Calculated properties

NiIr2Ga3 (P4/mmm) | r²SCAN | reflectivity at 450 nm: 41 % | reflectivity at 550 nm: 45 % | reflectivity at 633 nm: 52 % | reflectivity at 650 nm: 53 %
Y4CAsSe2 (P2/m) | r²SCAN | reflectivity at 450 nm: 28 % | reflectivity at 550 nm: 33 % | reflectivity at 633 nm: 30 % | reflectivity at 650 nm: 29 %
Ho5Au2Sb (I4/mcm) | r²SCAN | reflectivity at 450 nm: 41 % | reflectivity at 550 nm: 46 % | reflectivity at 633 nm: 53 % | reflectivity at 650 nm: 54 %
CaRh2 (P63/mmc) | r²SCAN | reflectivity at 450 nm: 59 % | reflectivity at 550 nm: 59 % | reflectivity at 633 nm: 60 % | reflectivity at 650 nm: 61 %
Ca3ZrTa3N8 (R-3m) | r²SCAN | reflectivity at 450 nm: 35 % | reflectivity at 550 nm: 25 % | reflectivity at 633 nm: 20 % | reflectivity at 650 nm: 19 %
Cu5ZnGa2 (I4/mmm) | r²SCAN | reflectivity at 450 nm: 63 % | reflectivity at 550 nm: 64 % | reflectivity at 633 nm: 64 % | reflectivity at 650 nm: 64 %
ZrTaCo2 (Amm2) | r²SCAN | reflectivity at 450 nm: 55 % | reflectivity at 550 nm: 53 % | reflectivity at 633 nm: 57 % | reflectivity at 650 nm: 57 %
CeCo2P2 (I4/mmm) | r²SCAN | reflectivity at 450 nm: 45 % | reflectivity at 550 nm: 56 % | reflectivity at 633 nm: 55 % | reflectivity at 650 nm: 54 %
Y2Rh4AlGe3 (P-4m2) | r²SCAN | reflectivity at 450 nm: 47 % | reflectivity at 550 nm: 47 % | reflectivity at 633 nm: 53 % | reflectivity at 650 nm: 53 %
Au2In3Sn (R3m) | r²SCAN | reflectivity at 450 nm: 76 % | reflectivity at 550 nm: 77 % | reflectivity at 633 nm: 73 % | reflectivity at 650 nm: 72 %
Pt7Sn (Fm-3m) | r²SCAN | reflectivity at 450 nm: 60 % | reflectivity at 550 nm: 67 % | reflectivity at 633 nm: 67 % | reflectivity at 650 nm: 67 %
TiPd4In3 (P4/mmm) | r²SCAN | reflectivity at 450 nm: 55 % | reflectivity at 550 nm: 59 % | reflectivity at 633 nm: 58 % | reflectivity at 650 nm: 57 %
BaCa2Ga4 (Immm) | r²SCAN | reflectivity at 450 nm: 41 % | reflectivity at 550 nm: 44 % | reflectivity at 633 nm: 48 % | reflectivity at 650 nm: 48 %
NiAu5Zn6 (Immm) | r²SCAN | reflectivity at 450 nm: 62 % | reflectivity at 550 nm: 58 % | reflectivity at 633 nm: 70 % | reflectivity at 650 nm: 72 %
ScAg2Au (Pmmn) | r²SCAN | reflectivity at 450 nm: 44 % | reflectivity at 550 nm: 53 % | reflectivity at 633 nm: 53 % | reflectivity at 650 nm: 52 %
Sr3Mg2Au3In (Amm2) | r²SCAN | reflectivity at 450 nm: 58 % | reflectivity at 550 nm: 61 % | reflectivity at 633 nm: 62 % | reflectivity at 650 nm: 61 %
Hf3Au2Zn4 (C2/m) | r²SCAN | reflectivity at 450 nm: 50 % | reflectivity at 550 nm: 56 % | reflectivity at 633 nm: 58 % | reflectivity at 650 nm: 57 %
Ag2AlTeSe4 (P1) | r2SCAN+rVV10 | reflectivity at 450 nm: 35 % | reflectivity at 550 nm: 35 % | reflectivity at 633 nm: 31 % | reflectivity at 650 nm: 31 %
Mg2NiGa6 (C2/m) | r²SCAN | reflectivity at 450 nm: 70 % | reflectivity at 550 nm: 71 % | reflectivity at 633 nm: 73 % | reflectivity at 650 nm: 73 %
CrNi9Ge2 (P4/mmm) | r²SCAN | reflectivity at 450 nm: 59 % | reflectivity at 550 nm: 64 % | reflectivity at 633 nm: 68 % | reflectivity at 650 nm: 69 %
Mg8PdIn2 (Immm) | r²SCAN | reflectivity at 450 nm: 77 % | reflectivity at 550 nm: 76 % | reflectivity at 633 nm: 75 % | reflectivity at 650 nm: 74 %
SrAg3Ge2 (C2/m) | r²SCAN | reflectivity at 450 nm: 41 % | reflectivity at 550 nm: 44 % | reflectivity at 633 nm: 49 % | reflectivity at 650 nm: 50 %
CoPdAu (P4/nmm) | r²SCAN | reflectivity at 450 nm: 57 % | reflectivity at 550 nm: 64 % | reflectivity at 633 nm: 69 % | reflectivity at 650 nm: 69 %
ZrCo5B2 (Immm) | r²SCAN | reflectivity at 450 nm: 58 % | reflectivity at 550 nm: 58 % | reflectivity at 633 nm: 58 % | reflectivity at 650 nm: 58 %
TaRh9Sn2 (P4/mmm) | r²SCAN | reflectivity at 450 nm: 62 % | reflectivity at 550 nm: 62 % | reflectivity at 633 nm: 61 % | reflectivity at 650 nm: 61 %
SrPdIn2 (Cmcm) | r²SCAN | reflectivity at 450 nm: 52 % | reflectivity at 550 nm: 52 % | reflectivity at 633 nm: 51 % | reflectivity at 650 nm: 52 %
Ti6InGa (P-6m2) | r²SCAN | reflectivity at 450 nm: 52 % | reflectivity at 550 nm: 53 % | reflectivity at 633 nm: 56 % | reflectivity at 650 nm: 55 %
TiPS (Immm) | r²SCAN | reflectivity at 450 nm: 49 % | reflectivity at 550 nm: 45 % | reflectivity at 633 nm: 45 % | reflectivity at 650 nm: 45 %
Pt5CdSb (P4/mmm) | r²SCAN | reflectivity at 450 nm: 63 % | reflectivity at 550 nm: 68 % | reflectivity at 633 nm: 68 % | reflectivity at 650 nm: 68 %
MoCrNiIr (Pmmm) | r²SCAN | reflectivity at 450 nm: 67 % | reflectivity at 550 nm: 66 % | reflectivity at 633 nm: 66 % | reflectivity at 650 nm: 66 %
La4PtS7 (C2/m) | r²SCAN | reflectivity at 450 nm: 27 % | reflectivity at 550 nm: 22 % | reflectivity at 633 nm: 20 % | reflectivity at 650 nm: 20 %
Ba2ZnSn (Fm-3m) | r²SCAN | reflectivity at 450 nm: 65 % | reflectivity at 550 nm: 65 % | reflectivity at 633 nm: 56 % | reflectivity at 650 nm: 55 %